| Formula | Theory | Remark | Result |
|---|---|---|---|
| In0.3125Al0.6875N/GaN on GaN(10−10) | HSE06+SOC | the electron barrier from the first layer into the second missed its lab check | calculated E_g(In0.3125Al0.6875N) 3.229 eV |
| In0.875Al0.125P0.3125Sb0.6875/Zn0.8125Cd0.1875Te on CdSe0.5Te0.5(110) | HSE06+SOC | the hole barrier from the first layer into the second missed its lab check | calculated E_g(In0.875Al0.125P0.3125Sb0.6875) 0.359 eV |